{"compound": "cubic CdF2(110) slab", "system": "film thickness 5.6 Å", "method": "HSE06@PBE", "electron affinity χ [eV]": 3.7, "lab value": "CdF2 (fluorite, Fm-3m): electron affinity = 4 eV (single crystal, photoemission yield)"}
{"compound": "Cs2HgO2(110) slab", "space_group": "I4/mmm, #139", "system": "film thickness 6.4 Å", "method": "PBE", "electron affinity χ [eV]": 1.4}
{"compound": "In4AlAs2Sb3", "space_group": "Cm", "system": "(010) surface, 4.5 Å film", "method": "HSE06", "electron affinity χ [eV]": 3.4}
{"compound": "baddeleyite-type TaNO(010) slab", "system": "film thickness 10.1 Å", "method": "r2SCAN", "electron affinity χ [eV]": 2.4}
{"compound": "Pb2SSe", "space_group": "P4/mmm", "system": "(110) surface, 12.0 Å film", "method": "r2SCAN", "electron affinity χ [eV]": 3.1}
{"compound": "3R-MoSe2", "system": "two-dimensional (2D) nanosheet, layer number N = 1", "method": "r2SCAN+D3(BJ)", "electron affinity χ [eV]": 4.0}
{"compound": "PtS2", "space_group": "P-3m1, #164", "system": "two-dimensional (2D) nanosheet, layer number N = 1", "method": "rVV10", "electron affinity χ [eV]": 4.7}
{"compound": "beta-GaS", "system": "two-dimensional (2D) nanosheet, layer number N = 1", "method": "HSE06@PBE", "electron affinity χ [eV]": 3.5}
{"compound": "GaAl2NAs2(100) slab", "space_group": "Imm2, #44", "system": "film thickness 5.7 Å", "method": "LDA", "electron affinity χ [eV]": 4.7}
{"compound": "Sr2HfSiO6", "space_group": "Fm-3m", "system": "(110) surface, 10.9 Å film", "method": "r2SCAN", "electron affinity χ [eV]": 3.5}
{"compound": "ordered AlP0.5Sb0.5(11-20) slab", "space_group": "P3m1, #156", "system": "film thickness 6.1 Å", "method": "HSE06@PBE", "electron affinity χ [eV]": 4.3}
{"compound": "BCT-ZnO(110) slab", "system": "film thickness 13.7 Å", "method": "r2SCAN", "electron affinity χ [eV]": 4.6, "lab value": "ZnO (P63mc): electron affinity = 4.2 eV (approximate value)"}
{"compound": "Pb4TeSSe2(110) slab", "space_group": "P4mm, #99", "system": "film thickness 15.4 Å", "method": "r2SCAN", "electron affinity χ [eV]": 3.8}
{"compound": "ordered GaP0.5As0.5(11-20) slab", "space_group": "P3m1, #156", "system": "film thickness 3.9 Å", "method": "PBE0@PBE", "electron affinity χ [eV]": 3.1}
{"compound": "MgCdZn2S4(11-20) slab", "space_group": "P3m1, #156", "system": "film thickness 5.9 Å", "method": "PBE+D3(BJ)", "electron affinity χ [eV]": 3.5}
{"compound": "NaMgF3", "space_group": "Pnma", "system": "(001) surface, 8.0 Å film", "method": "HSE06@PBE", "electron affinity χ [eV]": 1.8}
{"compound": "SnS2", "system": "neutral S vacancy in a sheet, 36-atom cell", "method": "HSE06@PBE", "electron affinity χ [eV]": 4.8}
{"compound": "Al4P2AsSb", "space_group": "Cm", "system": "(010) surface, 8.1 Å film", "method": "PBE+D4", "electron affinity χ [eV]": 4.3}
{"compound": "orthorhombic ZnAs(001) slab", "system": "film thickness 11.5 Å", "method": "PBE", "electron affinity χ [eV]": 4.1}
{"compound": "α-MgCl2", "system": "two-dimensional (2D) nanosheet, 3L", "method": "HSE06", "electron affinity χ [eV]": 1.8}
{"compound": "WRuO4(100) slab", "space_group": "P-421m, #113", "system": "film thickness 7.1 Å", "method": "PBEsol", "electron affinity χ [eV]": 5.7}
{"compound": "K2Au2GeSe4(001) slab", "space_group": "Fddd, #70", "system": "film thickness 11.8 Å", "method": "r2SCAN", "electron affinity χ [eV]": 3.3}
{"compound": "theta-Al2O3(110) slab", "system": "film thickness 11.4 Å", "method": "PBE", "electron affinity χ [eV]": 3.2, "lab value": "Al2O3 (amorphous): electron affinity = 3 eV"}
{"compound": "ferroelectric LiTaO3(11-20) slab", "space_group": "R3c, #161", "system": "film thickness 5.1 Å", "method": "PBEsol", "electron affinity χ [eV]": 2.4}
{"compound": "β-Sn3N4(0001) slab", "system": "film thickness 8.6 Å", "method": "HSE06", "electron affinity χ [eV]": 5.4}
{"compound": "InGaN2", "system": "(11-20) film, about 8 Å thick (on the ordered crystal's own axes), with Al for the outermost In", "method": "PW91", "electron affinity χ [eV]": 4.6}
{"compound": "In3PAs2(11-20) slab", "space_group": "P3m1, #156", "system": "film thickness 6.5 Å", "method": "AM05", "electron affinity χ [eV]": 4.3}
{"compound": "LiI", "space_group": "Fm-3m", "system": "(110) surface, 6.3 Å film", "method": "HSE06@PBE", "electron affinity χ [eV]": 2.0, "lab value": "LiI (Fm-3m): electron affinity = 1.4 eV"}
{"compound": "MgCd2S2Se(11-20) slab", "space_group": "P3m1, #156", "system": "film thickness 8.4 Å", "method": "PBE", "electron affinity χ [eV]": 4.1}
{"compound": "orthorhombic perovskite CaZrO3(100) slab", "system": "film thickness 8.7 Å", "method": "LDA", "electron affinity χ [eV]": 2.5}
{"compound": "SiO2(010) slab", "space_group": "Pna21, #33", "system": "film thickness 10.6 Å", "method": "HSE06@PBE", "electron affinity χ [eV]": 3.8, "lab value": "SiO2 (phase not stated): electron affinity = 0.9 eV"}
{"compound": "P2Se3", "space_group": "P21/c, #14", "system": "two-dimensional (2D) nanosheet, 3L", "method": "PBE+D3(BJ)", "electron affinity χ [eV]": 3.7}